Calculated properties

copper scandium sulfide (Cu3ScS3) (space group R-3, #148) was studied in DFT (r2SCAN), where its rate of change of the band gap with pressure equals -5.3 meV/GPa, its theoretical hydrostatic deformation potential of the gap (dE_g/dlnV) equals 0.47 eV, its theoretical change in the smallest direct energy gap per unit volumetric strain equals -0.12 eV and its bulk modulus under hydrostatic loading equals 89.3 GPa.